First-principles data

r²SCAN run on hexagonal Laves phase LuOs2, r2SCAN-relaxed structure finished: v_F (Fermi-surface average) = 3.50 ×10⁵ m/s
r2SCAN + SOC run on TaNi3 (Pmmn), r2SCAN structure, axes a < c < b finished: v_F (Fermi-surface average) = 3.41 ×10⁵ m/s
r²SCAN run on NiAs-type platinum monobismuthide, r2SCAN-relaxed structure finished: v_F (Fermi-surface average) = 10.5 ×10⁵ m/s
GGA-PBEsol run on La3V2N6 (#139), r2SCAN-relaxed structure finished: v_F (Fermi-surface average) = 4.04 ×10⁵ m/s
HSE run on La2B3Br (P-6m2), r2SCAN structure finished: v_F (Fermi-surface average) = 3.10 ×10⁵ m/s
LAK run on LiIr3 (#44), r2SCAN-relaxed structure, a < c < b finished: v_F (Fermi-surface average) = 6.16 ×10⁵ m/s
r2SCAN + SOC run on SrHg3 (#194), r2SCAN-relaxed structure finished: v_F (Fermi-surface average) = 6.60 ×10⁵ m/s
LAK run on Cu3AsSe4 (I-42m), r2SCAN structure finished: v_F (Fermi-surface average) = 3.36 ×10⁵ m/s
HSE run on LaCoGe3 (I4mm), r2SCAN structure finished: v_F (Fermi-surface average) = 6.69 ×10⁵ m/s
HSE run on Pd5HgAs (#123), r2SCAN-relaxed structure finished: v_F (Fermi-surface average) = 8.55 ×10⁵ m/s
GGA-PBEsol run on LuZnSn2 (P4/nmm), r2SCAN structure finished: v_F (Fermi-surface average) = 8.34 ×10⁵ m/s
r²SCAN run on LuNiGa4 (#63), r2SCAN-relaxed structure, a < c < b finished: v_F (Fermi-surface average) = 7.77 ×10⁵ m/s
LAK run on Hg3NbF6 (#162), r2SCAN-relaxed structure (remark: without dispersion, so weakly bound layers or chains may lie too far apart) finished: v_F (Fermi-surface average) = 16.2 ×10⁵ m/s
GGA-PBEsol run on Lu3Pd4 (#148), r2SCAN-relaxed structure finished: v_F (Fermi-surface average) = 4.89 ×10⁵ m/s
GGA-PBEsol run on D022 TaPd3, r2SCAN-relaxed structure finished: v_F (Fermi-surface average) = 6.00 ×10⁵ m/s
r2SCAN + SOC run on LuPtAl (#62), relaxed using the r2SCAN functional, b the shortest axis and c the longest finished: v_F (Fermi-surface average) = 5.20 ×10⁵ m/s